Computed values

At the DFT (PBEsol) level, tetragonal RuNi3Si8 (space group P4/mmm, No. 123) (remark: doubtful) shows a DOS within ~0.4 eV of EF of 0.252 states/eV per atom. At the r2SCAN meta-GGA level, Ga6SbBi5 (space group Pmm2) (+1.6% uniaxial strain along [100]) shows a DOS within ~0.4 eV of EF of 0.076 states/eV per atom, an E_strained − E_unstrained of 1.355 meV atom⁻¹ and an applied uniaxial stress (σ > 0 for tension) of 0.953 GPa.